Cu3Ag5 (P4mm) by r²SCAN => DOS within ~0.4 eV of EF 0.273 states/eV per atom